Calculated properties

| formula | symmetry | case | functional | remark | result |
|---|---|---|---|---|---|
| CoNiGeSi | Pmm2 | (110) face, 4.4 Å slab | GGA-PBE | - | density of electronic states g(E) within roughly 0.2 eV on either side of the Fermi level 0.842 states/eV per atom |
| PNbS4 | I-4 | (100) face, 8.4 Å slab | HSE06 | doubtful: the cells may differ in a second way, such as a distortion that only some of them made, so their differences needn't come from the stated change | calculated energy gap 1.14 eV |